DFT results

rutile TiO2 with 1 Al for Ti and 1 Ta for Ti in 8 formula units, lowest arrangement found, (001) film at +2% biaxial strain, space group Cm, the ideal rutile cell's axes a ≤ b | GGA-PBEsol (remark: the same calculation in r2SCAN+rVV10 missed its lab check; the cell is polar, so this may be a frozen ferroelectric's response; r2SCAN+rVV10 missed a lab check of how strain shifts anatase's soft mode; undoped rutile TiO2 comes out much too soft) | soft TO mode frequency for E ∥ a 22 cm-1 | frequency of the b-polarised soft phonon 22 cm-1 | frequency of the soft mode polarized along c 104 cm-1 | fractional soft-mode contribution to ε_ion along a 0.65 | ratio of the soft-mode dielectric strength to the ionic permittivity along b 0.65 | Δε_soft/ε_ion along c 0.12